{"compound": "reduced-density amorphous InGaZnO4 (ρ = 5.24 g cm⁻³)", "system": "O atom (neighbours Zn at 1.95 Å (which has 4 O), Ga at 1.96 Å (4 O), In at 2.11 Å (5 O), In at 2.26 Å (6 O); 2.46 Å from the defect) at interstitial H (charge -1; as H on metal; nearest metals Ga at 1.6 Å, Ga at 1.8 Å, Ga at 2.6 Å, Zn at 2.7 Å and Zn at 3.4 Å)", "method": "HSE06 ΔSCF on r²SCAN geometries", "remark": "not checked against measurements; a learned potential made the glass; usually not the lowest form at this charge; without the cell's charged background, about 0.2 eV higher per unit of positive charge", "O 1s XPS binding energy shift vs. the mean over O atoms in the defect-free film [eV]": -0.36}